Relaxed structures from a DFT study of H2 adsorbed on Al-terminated γ-TiAl(110) precovered with 4.4 N(CH3)2 per nm²

They can include metastable forms and reference structures, such as a clean host or a free molecule. Learned potentials proposed many of the starting structures, and made any amorphous part.

A slab (Al48C12H38N6Ti36), relaxed in rev-vdW-DF2 with the first 48 atoms held:
140
Lattice="12.1905 0 0 -4.0635 11.2331 0 0 0 27.5" pbc="T T F"
Al 0 1.404 6
Al 4.064 1.404 6
Al 8.127 1.404 6
Al 0 4.212 6
Al 4.064 4.212 6
Al 8.127 4.212 6
Al 0 7.021 6
Al 4.064 7.021 6
Al 8.127 7.021 6
Al 0 9.829 6
Al 4.064 9.829 6
Al 8.127 9.829 6
Ti 2.032 0 7.404
Ti 6.095 0 7.404
Ti 10.159 0 7.404
Ti 2.032 2.808 7.404
Ti 6.095 2.808 7.404
Ti 10.159 2.808 7.404
Ti -2.032 5.617 7.404
Ti 2.032 5.617 7.404
Ti 6.095 5.617 7.404
Ti -2.032 8.425 7.404
Ti 2.032 8.425 7.404
Ti 6.095 8.425 7.404
Al 0 1.404 8.808
Al 4.064 1.404 8.808
Al 8.127 1.404 8.808
Al 0 4.212 8.808
Al 4.064 4.212 8.808
Al 8.127 4.212 8.808
Al 0 7.021 8.808
Al 4.064 7.021 8.808
Al 8.127 7.021 8.808
Al 0 9.829 8.808
Al 4.064 9.829 8.808
Al 8.127 9.829 8.808
Ti 2.032 0 10.212
Ti 6.095 0 10.212
Ti 10.159 0 10.212
Ti 2.032 2.808 10.212
Ti 6.095 2.808 10.212
Ti 10.159 2.808 10.212
Ti -2.032 5.617 10.212
Ti 2.032 5.617 10.212
Ti 6.095 5.617 10.212
Ti -2.032 8.425 10.212
Ti 2.032 8.425 10.212
Ti 6.095 8.425 10.212
Al 4.066 1.412 11.569
Al 8.109 1.377 11.633
Al 4.075 4.25 11.602
Al 8.106 4.194 11.6
Al -0.041 6.976 11.64
Al 8.136 7.038 11.605
Al -0.013 9.794 11.6
Al 8.166 9.863 11.632
Al 0.015 1.397 11.651
Al 0.002 4.23 11.654
Al 4.096 7.07 11.651
Al 4.044 9.796 11.66
Ti 6.053 2.808 12.895
Ti 2.065 2.834 13.026
Ti 10.166 2.808 12.972
Ti 9.978 5.601 13.018
Ti 2.147 5.679 12.992
Ti 1.842 8.389 13.034
Ti 6.288 8.465 13.032
Ti -1.893 11.216 12.96
Ti 1.977 11.181 13.03
Ti 6.016 11.198 13.001
Ti 6.147 5.662 13.052
Ti -2.029 8.399 13.11
Al 4.091 1.445 14.255
Al 4.117 4.239 14.316
Al -0.004 1.446 14.403
Al 8.06 1.367 14.426
Al -0.019 4.174 14.402
Al 3.993 9.838 14.444
Al 8.062 4.131 14.453
Al -0.083 6.934 14.488
Al 4.167 7.034 14.457
Al 8.263 9.913 14.481
Al 8.15 7.025 14.736
Al -0.038 9.831 14.735
N 0.12 0.14 15.924
N 7.932 2.723 15.933
N 0.04 5.483 15.929
N 4.049 8.438 15.893
H 2.215 0.381 16.126
H 5.818 2.748 16.136
H 2.158 5.548 16.12
H 1.954 8.204 16.127
H 10.224 0.017 16.286
H 10.016 2.663 16.303
H 10.138 5.419 16.324
H 6.138 8.614 16.255
N 8.051 6.973 16.589
N 0.032 9.963 16.591
H 4.673 0.751 16.657
H 6.772 5.312 16.665
C 1.27 5.362 16.74
C 2.843 8.392 16.74
C 11.163 0.104 16.85
C 1.32 0.372 16.753
C 6.713 2.611 16.758
C 5.196 8.56 16.813
C 9.072 2.639 16.864
C -1.098 5.34 16.862
H -0.637 8.008 16.948
H -2.99 8.701 16.899
H 6.669 1.615 17.232
H 1.353 4.344 17.165
H 1.238 1.345 17.275
C 7.368 5.95 17.336
H 2.707 9.353 17.267
C 0.446 11.127 17.329
H 9.018 1.7 17.444
H -1.042 4.366 17.377
H 5.081 9.462 17.439
H 11.141 1.024 17.457
H 2.947 7.595 17.497
H 5.231 7.687 17.485
C 8.647 7.941 17.472
C -0.273 8.887 17.499
H 7.191 10.484 17.541
H -2.636 10.815 17.516
H 6.71 3.366 17.56
H 9.052 3.475 17.582
H -1.062 6.124 17.637
H 1.249 6.082 17.575
H 3.696 3.352 17.782
H 8.073 5.309 17.911
H 1.398 10.964 17.884
H 3.754 0.196 18.087
H 6.671 6.379 18.088
H 7.882 8.456 18.098
H 0.608 8.578 18.104
H 9.361 7.474 18.184
H -1.06 9.173 18.229
H 3.873 3.383 18.513

A slab (Al48C12H38N6Ti36), relaxed in rev-vdW-DF2 with the first 48 atoms held:
140
Lattice="12.1905 0 0 -4.0635 11.2331 0 0 0 27.5" pbc="T T F"
Al 0 1.404 6
Al 4.064 1.404 6
Al 8.127 1.404 6
Al 0 4.212 6
Al 4.064 4.212 6
Al 8.127 4.212 6
Al 0 7.021 6
Al 4.064 7.021 6
Al 8.127 7.021 6
Al 0 9.829 6
Al 4.064 9.829 6
Al 8.127 9.829 6
Ti 2.032 0 7.404
Ti 6.095 0 7.404
Ti 10.159 0 7.404
Ti 2.032 2.808 7.404
Ti 6.095 2.808 7.404
Ti 10.159 2.808 7.404
Ti -2.032 5.617 7.404
Ti 2.032 5.617 7.404
Ti 6.095 5.617 7.404
Ti -2.032 8.425 7.404
Ti 2.032 8.425 7.404
Ti 6.095 8.425 7.404
Al 0 1.404 8.808
Al 4.064 1.404 8.808
Al 8.127 1.404 8.808
Al 0 4.212 8.808
Al 4.064 4.212 8.808
Al 8.127 4.212 8.808
Al 0 7.021 8.808
Al 4.064 7.021 8.808
Al 8.127 7.021 8.808
Al 0 9.829 8.808
Al 4.064 9.829 8.808
Al 8.127 9.829 8.808
Ti 2.032 0 10.212
Ti 6.095 0 10.212
Ti 10.159 0 10.212
Ti 2.032 2.808 10.212
Ti 6.095 2.808 10.212
Ti 10.159 2.808 10.212
Ti -2.032 5.617 10.212
Ti 2.032 5.617 10.212
Ti 6.095 5.617 10.212
Ti -2.032 8.425 10.212
Ti 2.032 8.425 10.212
Ti 6.095 8.425 10.212
Al 0.007 1.431 11.594
Al 4.04 1.368 11.628
Al 8.144 1.413 11.644
Al 0.031 4.241 11.633
Al 4.063 4.212 11.614
Al 8.096 4.184 11.634
Al -0.017 7.013 11.643
Al 8.119 6.992 11.593
Al 4.086 7.056 11.628
Al -0.022 9.834 11.646
Al 4.086 9.825 11.646
Al 8.126 9.829 11.591
Ti 6.18 0.004 12.982
Ti 10.201 0.011 13.048
Ti 5.973 2.784 12.997
Ti 10.247 2.836 12.961
Ti 2.149 5.641 12.993
Ti 10.074 5.589 12.959
Ti -2.075 8.415 13.047
Ti 1.949 8.422 12.981
Ti 6.216 8.435 12.97
Ti -2.155 11.221 12.971
Ti 2.063 2.818 13.07
Ti 6.06 5.604 13.072
Al 0.009 1.455 14.31
Al 8.117 6.968 14.307
Al 4.038 1.359 14.425
Al 8.13 1.387 14.439
Al -0.005 7.041 14.434
Al 4.083 7.064 14.426
Al -0.06 9.816 14.437
Al 4.129 9.842 14.439
Al 0.039 4.244 14.457
Al 8.092 4.182 14.451
Al 4.055 4.212 14.695
Al 8.123 9.826 14.699
N 8.226 2.763 15.913
N -0.104 5.67 15.912
N 4.108 8.431 15.906
N -0.043 11.225 15.906
H 10.346 2.777 16.116
H 9.967 5.643 16.106
H 1.922 0.122 16.161
H 6.204 8.268 16.161
H 2.014 8.504 16.249
H 2.052 11.18 16.248
H 6.135 2.822 16.327
H 1.986 5.636 16.334
N 4.041 4.202 16.554
N 8.123 9.82 16.561
H 2.605 2.679 16.737
C 9.448 2.659 16.738
C -1.33 5.776 16.731
H 11.586 0.594 16.764
H 5.473 5.725 16.776
H 8.727 7.813 16.756
C 2.953 8.484 16.82
C 5.313 8.492 16.755
C -1.248 11.145 16.755
C 1.113 11.193 16.819
C 7.093 2.779 16.861
C 1.026 5.687 16.865
H 9.491 1.673 17.236
H -1.382 6.768 17.214
H 5.428 9.501 17.187
H -1.346 10.133 17.185
C 3.292 3.273 17.361
C 4.774 5.127 17.381
C 8.484 8.69 17.38
C 7.769 10.948 17.384
H 5.166 0.841 17.48
H 7.121 1.881 17.503
H 9.443 3.435 17.522
H 7.172 3.662 17.517
H 0.95 4.823 17.545
H -1.323 5.011 17.525
H 0.989 6.602 17.481
H 2.955 7.609 17.488
H 3.017 9.386 17.452
H 1.061 10.296 17.459
H 2.883 0.631 17.587
H 5.235 7.772 17.586
H 3.958 2.578 17.919
H 4.097 5.819 17.931
H -2.816 8.894 18.016
H 6.884 10.747 18.029
H 0.465 0.005 18.073
H 2.684 3.791 18.132
H 7.667 8.397 18.074
H 5.367 4.604 18.161
H 0.053 2.486 18.707
H -0.379 2.807 19.231

A slab (Al48C12H38N6Ti36), relaxed in rev-vdW-DF2 with the first 48 atoms held:
140
Lattice="12.1905 0 0 -4.0635 11.2331 0 0 0 27.5" pbc="T T F"
Al 0 1.404 6
Al 4.064 1.404 6
Al 8.127 1.404 6
Al 0 4.212 6
Al 4.064 4.212 6
Al 8.127 4.212 6
Al 0 7.021 6
Al 4.064 7.021 6
Al 8.127 7.021 6
Al 0 9.829 6
Al 4.064 9.829 6
Al 8.127 9.829 6
Ti 2.032 0 7.404
Ti 6.095 0 7.404
Ti 10.159 0 7.404
Ti 2.032 2.808 7.404
Ti 6.095 2.808 7.404
Ti 10.159 2.808 7.404
Ti -2.032 5.617 7.404
Ti 2.032 5.617 7.404
Ti 6.095 5.617 7.404
Ti -2.032 8.425 7.404
Ti 2.032 8.425 7.404
Ti 6.095 8.425 7.404
Al 0 1.404 8.808
Al 4.064 1.404 8.808
Al 8.127 1.404 8.808
Al 0 4.212 8.808
Al 4.064 4.212 8.808
Al 8.127 4.212 8.808
Al 0 7.021 8.808
Al 4.064 7.021 8.808
Al 8.127 7.021 8.808
Al 0 9.829 8.808
Al 4.064 9.829 8.808
Al 8.127 9.829 8.808
Ti 2.032 0 10.212
Ti 6.095 0 10.212
Ti 10.159 0 10.212
Ti 2.032 2.808 10.212
Ti 6.095 2.808 10.212
Ti 10.159 2.808 10.212
Ti -2.032 5.617 10.212
Ti 2.032 5.617 10.212
Ti 6.095 5.617 10.212
Ti -2.032 8.425 10.212
Ti 2.032 8.425 10.212
Ti 6.095 8.425 10.212
Al -0.023 1.368 11.628
Al 4.08 1.412 11.643
Al 8.134 1.432 11.593
Al 0 4.213 11.614
Al 4.032 4.184 11.633
Al 8.158 4.241 11.634
Al 4.056 6.993 11.594
Al 8.11 7.012 11.644
Al 0.024 7.056 11.628
Al 0.022 9.824 11.646
Al 4.064 9.829 11.591
Al 8.105 9.834 11.646
Ti 2.116 0.003 12.981
Ti 6.138 0.01 13.047
Ti 1.913 2.784 12.994
Ti 6.181 2.836 12.959
Ti -1.911 5.641 12.996
Ti 6.008 5.59 12.961
Ti -2.116 8.421 12.982
Ti 2.154 8.436 12.971
Ti 6.053 8.415 13.049
Ti 5.973 11.223 12.97
Ti 10.193 2.82 13.071
Ti 2 5.606 13.071
Al 8.136 1.457 14.307
Al 4.054 6.97 14.31
Al -0.021 1.359 14.426
Al 4.068 1.385 14.435
Al 8.123 7.039 14.438
Al 0.024 7.065 14.425
Al 0.062 9.841 14.438
Al 8.063 9.816 14.438
Al 4.025 4.181 14.456
Al 8.162 4.243 14.453
Al 0.003 4.213 14.695
Al 4.063 9.831 14.699
N 4.165 2.757 15.912
N 8.024 5.663 15.913
N 0.043 8.431 15.906
N 8.084 11.225 15.906
H 6.284 2.781 16.109
H 5.905 5.645 16.112
H 10.05 0.141 16.161
H 2.141 8.288 16.162
H -2.052 8.485 16.247
H -2.012 11.161 16.248
H 2.074 2.795 16.33
H 10.115 5.609 16.331
N 0.007 4.214 16.554
N 4.061 9.84 16.561
C 5.39 2.651 16.733
C 6.801 5.768 16.735
H 7.522 0.615 16.752
H 10.766 2.689 16.761
H 1.443 5.736 16.752
H 4.659 7.833 16.768
C -1.113 8.469 16.819
C 1.248 8.503 16.756
C -2.952 11.178 16.819
C 6.879 11.156 16.755
C 3.033 2.747 16.863
C 9.156 5.655 16.864
H 5.439 1.66 17.219
H 6.755 6.756 17.23
H 1.353 9.514 17.186
H 6.771 10.146 17.186
C -0.731 3.286 17.373
C 0.751 5.14 17.369
C 4.415 8.713 17.387
C 3.7 10.972 17.378
H 1.107 0.822 17.486
H 3.068 1.837 17.486
H 5.382 3.418 17.525
H 3.109 3.616 17.537
H 9.076 4.776 17.526
H 6.805 4.995 17.522
H 9.126 6.557 17.5
H -1.105 7.588 17.481
H -1.057 9.366 17.457
H -3.012 10.277 17.453
H 11.016 0.642 17.586
H 1.176 7.784 17.587
H -0.056 2.593 17.925
H 0.082 5.834 17.925
H 5.301 8.915 18.029
H 2.81 10.77 18.014
H 8.581 0.033 18.072
H 1.353 4.619 18.143
H 3.592 8.426 18.077
H -1.329 3.805 18.151
H 3.992 5.937 18.714
H 4.403 5.612 19.252

A slab (Al48C12H36N6Ti36), relaxed in rev-vdW-DF2 with the first 48 atoms held:
138
Lattice="12.1905 0 0 -4.0635 11.2331 0 0 0 27.5" pbc="T T F"
Al 0 1.404 6
Al 4.064 1.404 6
Al 8.127 1.404 6
Al 0 4.212 6
Al 4.064 4.212 6
Al 8.127 4.212 6
Al 0 7.021 6
Al 4.064 7.021 6
Al 8.127 7.021 6
Al 0 9.829 6
Al 4.064 9.829 6
Al 8.127 9.829 6
Ti 2.032 0 7.404
Ti 6.095 0 7.404
Ti 10.159 0 7.404
Ti 2.032 2.808 7.404
Ti 6.095 2.808 7.404
Ti 10.159 2.808 7.404
Ti -2.032 5.617 7.404
Ti 2.032 5.617 7.404
Ti 6.095 5.617 7.404
Ti -2.032 8.425 7.404
Ti 2.032 8.425 7.404
Ti 6.095 8.425 7.404
Al 0 1.404 8.808
Al 4.064 1.404 8.808
Al 8.127 1.404 8.808
Al 0 4.212 8.808
Al 4.064 4.212 8.808
Al 8.127 4.212 8.808
Al 0 7.021 8.808
Al 4.064 7.021 8.808
Al 8.127 7.021 8.808
Al 0 9.829 8.808
Al 4.064 9.829 8.808
Al 8.127 9.829 8.808
Ti 2.032 0 10.212
Ti 6.095 0 10.212
Ti 10.159 0 10.212
Ti 2.032 2.808 10.212
Ti 6.095 2.808 10.212
Ti 10.159 2.808 10.212
Ti -2.032 5.617 10.212
Ti 2.032 5.617 10.212
Ti 6.095 5.617 10.212
Ti -2.032 8.425 10.212
Ti 2.032 8.425 10.212
Ti 6.095 8.425 10.212
Al 4.066 1.411 11.568
Al 8.108 1.377 11.633
Al 4.075 4.25 11.602
Al 8.106 4.194 11.601
Al -0.041 6.976 11.639
Al 8.136 7.038 11.605
Al 4.096 7.07 11.649
Al -0.012 9.793 11.599
Al 8.166 9.863 11.631
Al 0.014 1.396 11.65
Al 0.002 4.229 11.653
Al 4.044 9.796 11.659
Ti 6.051 2.808 12.894
Ti 2.066 2.832 13.022
Ti 10.166 2.808 12.971
Ti 9.979 5.6 13.017
Ti 2.148 5.679 12.989
Ti 6.145 5.662 13.049
Ti 1.843 8.389 13.032
Ti 6.286 8.465 13.03
Ti -1.893 11.215 12.957
Ti 1.976 11.181 13.028
Ti 6.014 11.199 12.999
Ti -2.029 8.398 13.109
Al 4.09 1.444 14.253
Al 4.114 4.238 14.319
Al -0.003 1.444 14.4
Al 8.056 1.369 14.427
Al -0.015 4.172 14.401
Al 3.993 9.84 14.442
Al 8.059 4.132 14.453
Al -0.082 6.932 14.488
Al 4.167 7.035 14.454
Al 8.262 9.912 14.478
Al 8.148 7.025 14.733
Al -0.037 9.831 14.735
N 0.118 0.138 15.921
N 7.926 2.726 15.935
N 0.047 5.479 15.93
N 4.05 8.439 15.891
H 2.213 0.374 16.123
H 5.811 2.744 16.141
H 2.164 5.56 16.115
H 1.955 8.206 16.126
H 10.222 0.018 16.281
H 10.01 2.668 16.302
H 10.145 5.414 16.328
H 6.139 8.612 16.252
N 8.054 6.972 16.586
N 0.031 9.963 16.592
C 1.318 0.365 16.75
H 4.672 0.75 16.658
H 6.771 5.314 16.665
C 1.28 5.367 16.738
C 2.844 8.395 16.738
C 11.161 0.104 16.845
C 6.707 2.61 16.761
C 5.197 8.561 16.811
C 9.067 2.642 16.865
C -1.09 5.337 16.864
H -0.635 8.007 16.947
H -2.984 8.698 16.894
H 6.668 1.615 17.236
H 1.374 4.348 17.163
H 1.239 1.338 17.273
C 7.369 5.952 17.335
H 2.709 9.357 17.264
C 0.444 11.126 17.33
H 9.015 1.704 17.444
H -1.032 4.363 17.381
H 5.083 9.463 17.436
H 11.139 1.024 17.453
H 2.948 7.599 17.497
H 5.231 7.688 17.484
C 8.652 7.94 17.468
C -0.272 8.886 17.499
H 7.187 10.483 17.537
H -2.639 10.807 17.512
H 6.703 3.366 17.564
H 9.048 3.479 17.583
H -1.054 6.122 17.639
H 1.254 6.087 17.573
H 8.073 5.309 17.91
H 1.396 10.963 17.886
H 3.751 0.194 18.088
H 6.675 6.383 18.087
H 7.889 8.457 18.094
H 0.61 8.577 18.103
H 9.365 7.472 18.18
H -1.06 9.17 18.229
